formula & symmetry & system & functional & remark & result & experimental value \\
\hline
ordered Hf$_{0.75}$Ti$_{0.25}$RhBi & P$\bar{4}$3m, cubic & - & HSE06 hybrid DFT & doubtful: two programs disagree under PBEsol & calculated band gap 1.14 eV & - \\
Nb$_{2}$Ta & C2/m, monoclinic & - & optB88-vdW & - & density of states within about 0.4 eV of the Fermi level 1.369 states/eV per atom & - \\
CaAg5 & F-43m & - & r2SCAN-L & - & density of states within about 0.4 eV of the Fermi level 0.402 states/eV per atom & - \\
Ga$_{4}$CN$_{2}$O & I$\bar{4}$2m, tetragonal & - & B1WC & - & calculated band gap 2.65 eV & - \\
RbB$_{2}$NbO$_{6}$ & R$\bar{3}$, rhombohedral & - & DFT (PBEsol) & doubtful & hole mass (harmonic mean over directions) 2.040 m_e & - \\
Ba$_{4}$PtPd & C2/m, monoclinic & - & PET-OMat-S (machine-learned potential) & - & lowest optical phonon at the zone centre (negative if imaginary) 37.70 cm⁻¹ & - \\
NiAl$_{2}$S$_{4}$ & C2/m, monoclinic & - & rVV10 & - & density 2.885 g/cm³; mean distance to the nearest neighbour 2.268 Å; lattice constant a 6.328 Å; lattice constant b 3.651 Å; lattice constant c 12.00 Å; β of the conventional cell 90.03 ° & - \\
CaPbHf$_{2}$O$_{6}$ & Imm2, orthorhombic & - & BEEF-vdW & - & volume 13.7 Å³ per atom & - \\
Zr$_{2}$MoPd & P4/mmm, tetragonal & - & PET-MAD-S 1.6 (machine-learned potential) & - & shear modulus (Hill average) 39.04 GPa; Young's modulus (Hill average) 105.6 GPa; elastic constant C11 173.0 GPa; elastic constant C12 107.2 GPa; elastic constant C13 82.51 GPa; elastic constant C33 187.2 GPa & - \\
ordered Zn$_{0.75}$Cd$_{0.25}$Sb$_{2}$ & P1, triclinic & - & HSE06 hybrid DFT & - & highest zone-centre vibration of the computed cell 201.1 cm⁻¹; energy of mixing from ZnSb2 and CdSb2 in the Pna21 structure 5.099 meV/atom & - \\
GaAlS2Se & Cm & +1% biaxial strain in the (100) plane & SG4 & - & energy relative to the unstrained cell 0.996 meV/atom; mean in-plane stress, positive in tension 0.820 GPa & - \\
PbSi$_{5}$C$_{6}$ & C222, orthorhombic & - & DFT (PBEsol) & - & calculated smallest direct gap 1.636 eV & - \\
dhcp gold & - & started as P63/mmc & GAM & - & calculated band gap 0.00 eV & Au (Fm-3m): band gap = 0 eV (a metal, no gap) \\
NaScBi2O6 & R3 & +1.5% biaxial strain in the (0001) plane & DFT (PBEsol) & without LO-TO splitting & highest zone-center phonon frequency 529 cm⁻¹ & - \\
Sc$_{2}$ZnHfO$_{6}$ & R3, rhombohedral & - & DFT (PBEsol) & without LO-TO splitting & highest zone-center phonon frequency 670 cm⁻¹ & - \\
Rb$_{2}$CaZnF$_{6}$ & Fm$\bar{3}$m, cubic & - & rev-vdW-DF2 & - & volume 16.0 Å³ per atom & - \\
antimony sulfide & R$\bar{3}$m, rhombohedral & - & HSE06+D3 & - & lattice constant a 3.868 Å; lattice constant c 28.20 Å; density 4.630 g/cm³; mean distance to the nearest neighbour 2.688 Å & Sb2S3 (black, Pnma): density = 4.64 g/cm³ (298 K) \\
Ca$_{3}$S$_{2}$Te & P$\bar{3}$m1, trigonal & - & PET-OMat-S (machine-learned potential) & - & formation energy -1.95 eV per atom & - \\
Ga$_{2}$AlNP$_{2}$ & P3m1, trigonal & +3% biaxial strain in the (0001) plane, other dimensions held & PBEsol+D3 & - & energy relative to the unstrained cell 20.44 meV/atom; mean in-plane stress, positive in tension 5.971 GPa & - \\
MgYScNi$_{2}$ & I$\bar{4}$m2, tetragonal & - & AM05 & doubtful: it includes the strain energy of another functional's geometry & formation energy -0.22 eV per atom & - \\
ordered Si$_{0.5}$Ge$_{0.5}$ & P$\bar{6}$m2, hexagonal & - & r2SCANh & - & calculated band gap 0.99 eV & Si0.5Ge0.5 (alloy, amorphous): optical gap = 1.45 eV (film, hydrogenated a-Si,Ge:H, about 50 at.% Ge, glow discharge, Tauc plot) \\
Ti$_{2}$VAl$_{2}$ & Amm2, orthorhombic & - & r2SCAN+rVV10 & - & volume 15.3 Å³ per atom & - \\
CaCl2-type germania & - & at 4.5 GPa & DFT (PBEsol) & without LO-TO splitting & highest zone-center phonon frequency 841 cm⁻¹ & GeO2 (rutile, P42/mnm) at ambient pressure: highest zone-centre phonon = 870 cm⁻¹ (B2g Raman) \\
dinickel phosphide & Fm$\bar{3}$m, cubic & - & OFR2 & - & formation energy -0.51 eV per atom & Ni2P (P-62m): formation enthalpy = -44 kcal/mol (298 K) \\